Calculations on ordered Mg0.2Hg0.4Cd0.4S (Imm2, no. 44) with hybrid DFT (HSE06) yield a lowest optical phonon at the zone centre (negative if imaginary) of 27.43 cm⁻¹.

Calculations on GaS (R-3m) (+1.5% shear strain between [11-20] and [0001]) with rVV10 yield a lowest optical phonon at the zone centre (negative if imaginary) of 70.72 cm⁻¹.

Calculations on Cd2Ta2O7 (Fd-3m) with r2SCAN+D3(BJ)-ATM yield a lowest optical phonon at the zone centre (negative if imaginary) of 43.32 cm⁻¹, a mean electronic relative permittivity of 5.148, a long-wavelength refractive index (mean over directions) of 2.269 and a birefringence (extraordinary less ordinary index) of 0.000.

Calculations on Rb2NaGaI4 (P2/m, no. 10) (at 4 gigapascals) with DFT (r2SCAN) yield a lowest optical phonon at the zone centre (negative if imaginary) of 20.54 cm⁻¹, a mean electronic relative permittivity of 3.973 and a long-wavelength refractive index (mean over directions) of 1.993.

Calculations on Pb3Cd2S2Se3 (R3m, no. 160) with PET-OMat-S (machine-learned potential) yield a lowest optical phonon at the zone centre (negative if imaginary) of 31.01 cm⁻¹.

Calculations on Ti2Sn (I4/mmm, no. 139) with N12 yield a lowest optical phonon at the zone centre (negative if imaginary) of 197.9 cm⁻¹.

Calculations on AgBC4N4 (P-43m) (+2.25% uniaxial strain along [111], other dimensions held) with DFT (PBEsol) yield a lowest optical phonon at the zone centre (negative if imaginary) of 66.00 cm⁻¹, a mean electronic relative permittivity of 2.574, a long-wavelength refractive index (mean over directions) of 1.605 and a birefringence (extraordinary less ordinary index) of 0.012.

Calculations on Ta5Cr (P4/mmm) with hybrid DFT (HSE06) yield a lowest optical phonon at the zone centre (negative if imaginary) of 31.78 cm⁻¹.

With MACE-MPA-0 (machine-learned potential), we obtain for niobium gallium carbide MAX phase (P63/mmc, no. 194) (+0.75% (0001) biaxial strain) a lowest optical phonon at the zone centre (negative if imaginary) of 80.75 cm⁻¹.

Calculations on TaGa2F8 (C2/m, no. 12) with rVV10 yield a lowest optical phonon at the zone centre (negative if imaginary) of -80.44 cm⁻¹.

With r2SCAN+D3(BJ), we obtain for LaFBr2 (P63/mmc) (-0.75% uniaxial strain along [11-20]) a lowest optical phonon at the zone centre (negative if imaginary) of 17.33 cm⁻¹.

Calculations on NbRuNiAl (I-4m2) with PET-OMat-S (machine-learned potential) yield a lowest optical phonon at the zone centre (negative if imaginary) of 150.8 cm⁻¹.